compound, symmetry, system, method, paramagnet's largest lasting local moment along one axis by DMFT [μB], largest instantaneous local moment along one axis by DMFT [μB]
K2Mn3F9, Cmmm, "double counting: following, bands: r2scan, kelvin: 600", "r2SCAN+DMFT at 600 K, paramagnetic", 4.89, 4.90
copper metasilicate (CuSiO₃), No. 51, "double counting: following, bands: r2scan, kelvin: 600", "r2SCAN+DMFT at 600 K with no U on the anions, paramagnetic", 0.79, 0.90
NiV₂O₄ (nickel vanadium oxide), No. 74, "double counting: fixed, bands: pbesol, kelvin: 600", "PBEsol+DMFT at 600 K with a fixed double counting, paramagnetic", 1.91, 2.18
NiS2, Pnnm, "double counting: fixed, kelvin: 600", "PBEsol+DMFT at 600 K with a fixed double counting, paramagnetic", 0.50, 1.13